Computed values

[BEEF-vdW on rescaled rev-vdW-DF2 geometries] Mo-substituted NiSi2(111) (Si-terminated, one Si → Mo, site depth 4.6 Å), molybdenum relaxes away from the ideal site (remark: the same calculation in rev-vdW-DF2 missed its lab check on pure metals): substitution energy of Mo for Si relative to bulk Mo and bulk Si = 0.59 eV
[BEEF-vdW on rescaled rev-vdW-DF2 geometries] F in place of one Si atom in the top plane of the Si-terminated C49-TiSi2(021) surface, axes a < c < b, F relaxes off the site (remark: the same calculation in rev-vdW-DF2 missed its lab check on pure metals; the real surface would probably be partly covered by its own adatoms): reaction energy for substituting F for Si, consuming HF(g) and yielding ½ H2(g) and Si(s) = -1.31 eV, impurity segregation energy, E(this site) − E(same site type 5.4 Å deep) = -3.11 eV
[BEEF-vdW on rescaled rev-vdW-DF2 geometries] single Cl-for-Si substitution 0.3 Å under the mixed Ni–Si termination of NiSi(111), off-site relaxation of Cl, indices for a cell with b < a < c (remark: the same calculation in rev-vdW-DF2 missed its lab check on pure metals): reaction energy for substituting Cl for Si, consuming HCl(g) and yielding ½ H2(g) and Si(s) = -0.04 eV, impurity segregation energy, E(this site) − E(same site type 4.9 Å deep) = -3.17 eV
[rev-vdW-DF2] substitutional W at the Co site 0.7 Å below the Si-terminated CoSi2(111) surface (remark: this method missed its lab check on pure metals; the thin clean slab is slightly more stable with its upper planes slid): substitution energy of W for Co relative to solid W and ferromagnetic bulk Co = 2.06 eV, impurity segregation energy, E(this site) − E(same site type 3.8 Å deep) = -0.57 eV
[r²SCAN+rVV10 on rescaled rev-vdW-DF2 geometries] As-substituted PtSi(011) (Si-terminated, one Si → As, site depth 1.9 Å), shortest axis b, longest axis c (remark: the same calculation in rev-vdW-DF2 missed its lab check on pure metals; metastable, as the impurity lies lower away from the site): energy change on replacing one silicon atom with arsenic drawn from gaseous AsH3 less 3/2 H2, the removed atom going to solid silicon = 0.48 eV, impurity segregation energy, E(this site) − E(same site type 5.1 Å deep) = -0.13 eV
[BEEF-vdW on rescaled rev-vdW-DF2 geometries] W substituting for one Rh atom in the first layer of the Rh(100) surface (remark: the same calculation in rev-vdW-DF2 missed its lab check on pure metals): substitution energy of W for Rh relative to bulk W and bulk Rh = 0.05 eV, impurity segregation energy, E(this site) − E(same site type 3.7 Å deep) = 0.87 eV
[rev-vdW-DF2] substitutional Ta at the Nb site 3.3 Å below the Si-terminated NbSi2(10-12) surface (remark: this method missed its lab check on pure metals): substitution energy of Ta for Nb relative to bulk Ta and bulk Nb = 0.21 eV, impurity segregation energy, E(this site) − E(same site type 4.1 Å deep) = -0.01 eV
[RPBE on rescaled rev-vdW-DF2 geometries] Co(0001) (FM state) with F on one Co site 1.9 Å deep (remark: the same calculation in rev-vdW-DF2 missed its lab check on pure metals): formation energy of substitutional F on the Co site, with μ_F from gas-phase HF − ½ H2 and μ_Co from ferromagnetic bulk Co = 3.49 eV, impurity segregation energy, E(this site) − E(same site type 4.0 Å deep) = 0.08 eV
[rev-vdW-DF2] B in place of one Mo atom 2.4 Å below the Si-terminated hexagonal MoSi2(10-11) surface, B relaxes off the site (remark: this method missed its lab check on pure metals; metastable, as the impurity lies lower away from the site): energy change on replacing one molybdenum atom with boron drawn from gaseous BH3 less 3/2 H2, the removed atom going to solid molybdenum = 2.72 eV
[RPBE on rescaled rev-vdW-DF2 geometries] N in place of one Ir atom 4.6 Å below the stepped Ir(211) surface, N relaxes off the site (remark: the same calculation in rev-vdW-DF2 missed its lab check on pure metals): energy change on replacing one iridium atom with nitrogen drawn from gaseous NH3 less 3/2 H2, the removed atom going to solid iridium = 4.75 eV
[rev-vdW-DF2] Sn in place of one Si atom 3.0 Å below the Co/Si-terminated CoSi(100) surface (remark: this method missed its lab check on pure metals; the clean slab may be magnetic): Sn-for-Si substitution energy vs. α-Sn(s) and Si(s) = 2.31 eV
[r²SCAN+rVV10 on rescaled rev-vdW-DF2 geometries] substitutional Cl at the Ru site 4.3 Å below the Al-terminated RuAl(100) surface (remark: the same calculation in rev-vdW-DF2 missed its lab check on pure metals): reaction energy for substituting Cl for Ru, consuming HCl(g) and yielding ½ H2(g) and Ru(s) = 3.62 eV
[r²SCAN+rVV10 on rescaled rev-vdW-DF2 geometries] one Al atom filling a monovacancy 4.6 Å beneath the Ta(110) surface (remark: the same calculation in rev-vdW-DF2 missed its lab check on pure metals): substitution energy of Al for Ta relative to bulk Al and bulk Ta = -0.44 eV
[rev-vdW-DF2] single S_Mo defect on a site 0.7 Å under the stepped (321) surface of Mo (remark: this method missed its lab check on pure metals): energy to replace one molybdenum atom with sulfur, using gaseous H2S minus H2 as the source and solid molybdenum as the sink = -1.56 eV, impurity segregation energy, E(this site) − E(same site type 4.0 Å deep) = -2.68 eV
[RPBE on rescaled rev-vdW-DF2 geometries] one Mg atom filling a monovacancy 4.1 Å beneath the Cu(111) surface (remark: the same calculation in rev-vdW-DF2 missed its lab check on pure metals): substitution energy of Mg for Cu relative to bulk Mg and bulk Cu = -0.09 eV
[BEEF-vdW on rescaled rev-vdW-DF2 geometries] NiAl(110) slab with one Pt atom substituted at the Al site 4.2 Å below its Al/Ni-terminated surface (remark: the same calculation in rev-vdW-DF2 missed its lab check on pure metals): substitution energy of Pt for Al relative to bulk Pt and bulk Al = 0.68 eV
[r²SCAN+rVV10 on rescaled rev-vdW-DF2 geometries] Si in place of one W atom 3.1 Å below the Si-terminated tetragonal WSi2(112) surface, silicon relaxes away from the ideal site (remark: the same calculation in rev-vdW-DF2 missed its lab check on pure metals; a host atom moved far off its site): substitution energy of Si for W relative to bulk Si and bulk W = 3.25 eV, impurity segregation energy, E(this site) − E(same site type 5.1 Å deep) = -0.77 eV
[RPBE on rescaled rev-vdW-DF2 geometries] one Pt atom filling a monovacancy 2.1 Å beneath the Ru(0001) surface (remark: the same calculation in rev-vdW-DF2 missed its lab check on pure metals): substitution energy of Pt for Ru relative to bulk Pt and bulk Ru = 0.27 eV, impurity segregation energy, E(this site) − E(same site type 4.2 Å deep) = 0.33 eV
[RPBE on rescaled rev-vdW-DF2 geometries] W occupying a single Si vacancy 3.1 Å below the δ-Ni2Si(100) surface with Ni termination, shortest axis b, longest axis c (remark: the same calculation in rev-vdW-DF2 missed its lab check on pure metals; the clean slab may be magnetic): substitution energy of W for Si relative to bulk W and bulk Si = 2.71 eV
[RPBE on rescaled rev-vdW-DF2 geometries] Br substituting for one Pd atom in the first layer of the Pd(111) surface, bromine relaxes away from the ideal site (remark: the same calculation in rev-vdW-DF2 missed its lab check on pure metals): reaction energy for substituting Br for Pd, consuming HBr(g) and yielding ½ H2(g) and Pd(s) = -0.11 eV, impurity segregation energy, E(this site) − E(same site type 4.5 Å deep) = -2.07 eV
[BEEF-vdW on rescaled rev-vdW-DF2 geometries] RhAl(110) slab with one I atom substituted at the Al site 4.3 Å below its Al/Rh-terminated surface (remark: the same calculation in rev-vdW-DF2 missed its lab check on pure metals): reaction energy for substituting I for Al, consuming HI(g) and yielding ½ H2(g) and Al(s) = 6.19 eV
[BEEF-vdW on rescaled rev-vdW-DF2 geometries] Ge-substituted ZrSi2(021) (Si-terminated, one Si → Ge, site depth 0.4 Å), axes c < a < b (remark: the same calculation in rev-vdW-DF2 missed its lab check on pure metals): substitution energy of Ge for Si relative to bulk Ge and bulk Si = -0.36 eV, impurity segregation energy, E(this site) − E(same site type 5.3 Å deep) = -0.50 eV
[rev-vdW-DF2] substitutional Hf at the Cu site 1.0 Å below the Al-terminated θ-CuAl2(001) surface (remark: this method missed its lab check on pure metals; a whole plane shifted sideways, so it may depend on the slab's size): substitution energy of Hf for Cu relative to bulk Hf and bulk Cu = 0.75 eV
[DFT-r2SCAN] Ir_Ru substitutional defect in amorphous Ru72B28, mean across local environments, one per site (remark: not checked against measurements; a learned potential made the glass): substitution energy relative to bulk Ir and bulk Ru = -0.09 eV
[BEEF-vdW on rescaled rev-vdW-DF2 geometries] P in place of one Ti atom 0.8 Å below the Si/Ti-terminated TiSi(210) surface, axes b < c < a, P relaxes off the site (remark: the same calculation in rev-vdW-DF2 missed its lab check on pure metals): energy change on replacing one titanium atom with phosphorus drawn from gaseous PH3 less 3/2 H2, the removed atom going to solid titanium = 2.35 eV, impurity segregation energy, E(this site) − E(same site type 5.1 Å deep) = -1.06 eV
[PBEsol on r²SCAN geometries] Rh_Ni substitutional defect in amorphous Ni55W45, mean across local environments, one per site (remark: not checked against measurements; a learned potential made the glass): substitution energy relative to bulk Rh and bulk Ni = 0.01 eV